At the hybrid DFT (HSE06) level, Zn incorporated on the Ga sublattice adjacent to Mg incorporated on the Ga sublattice in hexagonal gallium nitride (charge -1, spin 1/2, about C1 symmetry, nucleus: N with 3 Ga at 1.92 to 1.94 Å and 1 Zn at 2.01 Å, 3.15 Å from the atom with the most spin) shows a ¹⁴N A-tensor eigenvalue of smallest magnitude of 4.08 MHz, a principal component of A(¹⁴N) with the second-largest magnitude of 4.10 MHz, a principal ¹⁴N hyperfine coupling constant of largest magnitude of 24.2 MHz and a part of the ¹⁴N hyperfine constant a_iso due to core-electron spin polarization of -6.79 MHz.

At the hybrid DFT (HSE06) level, Mn incorporated on the Al sublattice in wurtzite aluminum nitride (charge +2, spin 1, about C3v symmetry, nucleus: N with 4 Al at 1.87 to 1.90 Å, 3.66 Å from the atom with the most spin, mean of 6 alike) shows a ¹⁴N A-tensor eigenvalue of smallest magnitude of 0.22 MHz, a principal component of A(¹⁴N) with the second-largest magnitude of 0.28 MHz, a principal ¹⁴N hyperfine coupling constant of largest magnitude of 0.69 MHz and a part of the ¹⁴N hyperfine constant a_iso due to core-electron spin polarization of -0.06 MHz.